First-principles data

| crystal | space group | theory | remark | enthalpy of formation [eV per atom] |
|---|---|---|---|---|
| tetragonal AuAgTa6 | P4/mmm | PET-OMAD-S (machine-learned potential) | - | 0.05 |
| monoclinic Mo5Cr2 | C2/m | r²SCAN+rVV10 | - | 0.14 |
| monoclinic Zn4Pb6Se2TeS7 | Pm | DFT-r2SCAN | - | -0.65 |
| orthorhombic La2ZnMgGe2 | Immm | DFT-r2SCAN | - | -0.67 |
| trigonal Co2IrLu3 | P-3m1 | DFT-r2SCAN | doubtful: it includes the strain energy of another functional's geometry | -0.51 |
| orthorhombic ZrAu3NaSe2S2 | Cmm2 | PET-MAD-S 1.6+D3(BJ) (machine-learned potential) | - | -0.71 |
| tetragonal AlCr2V3 | P4/mmm | DFT-r2SCAN | - | -0.06 |
| trigonal Pb2SrAs2 | P-3m1 | DFT-r2SCAN | - | -0.51 |
| monoclinic TaHfSe4 | C2/m | rev-vdW-DF2 | - | -1.05 |
| hexagonal Nb3Hf3Ge2Si | P-62m | DFT-r2SCAN | - | -0.55 |
| Mg5Hg2Se3Te4 | R3m | DFT-HSE06 | - | -0.93 |
| tetragonal Mo5Ta2 | I4/mmm | vdW-DF3-opt1 | - | -0.15 |